Computed values

Within r2SCAN with semicore states, an O atom (bonded to 1 Ga and 2 Zn at 1.84 to 1.99 Å) in amorphous Ga-Zn oxide (Ga:Zn = 1:2) (defect-free, quenched sample 1) (remark: such values missed their lab check; a learned potential made the glass) is found to have a C_Q (e²qQ/h) of ¹⁷O of 3.54 MHz.
Fe_Cu at the (111) CTB in cubic Cu in Fm-3m was studied in r2SCAN (remark: an electronic state is unsure), where its local magnetic moment on Fe in the site adjacent to the fault plane equals 2.97 μB and its μ(Fe) far from the fault equals 2.96 μB.
tetragonal Pt5TlSi in P4/mmm (r2SCAN-relaxed structure) was studied in PBEsol + Boltzmann transport with a constant relaxation time (remark: the same calculation in r2SCAN missed its lab check on Hall coefficients for a constant mean free path), where its ordinary Hall effect (OHE) coefficient in a weak a-axis magnetic field at 295 K (negative for electrons) equals 5.70 ×10⁻¹⁰ m³/C, its ordinary Hall coefficient R_0 in the low-field limit (T = 295 K, H ∥ c, negative for electrons) equals 2.30 ×10⁻¹⁰ m³/C and its 295 K ordinary Hall coeff. (low field, avg. over directions, − for electrons, + for holes) equals 4.56 ×10⁻¹⁰ m³/C.
AuIn2 in Fm-3m ((110) top surface, current along [1-10], single crystal with fully diffuse surfaces) was studied in r2SCAN + a Boltzmann size-effect model (remark: not checked against measurements; its bulk resistivity comes from a calculation that missed its lab check), where its film resistivity ρ at t = 5 nm, T = 295 K equals 17.3 μΩ·cm, its film resistivity ρ at t = 10 nm, T = 295 K equals 12.8 μΩ·cm and its film resistivity ρ at t = 20 nm, T = 295 K equals 10.3 μΩ·cm.